First-principles data

## elementary step MoOCl4* → MoOCl3* + Cl* on Al-covered Mo(110) with 14.3 preadsorbed Al atoms per nm², supercell area of 1.12 nm²
rev-vdW-DF2 results
Mo-Cl distance in the transition state (breaking bond): 2.65 Å
magnitude of the transition state's imaginary frequency (rigid slab): 51 cm-1
net Bader charge on the adsorbate in the transition state: -3.24 e
zero-point correction to the forward barrier: 0.00 eV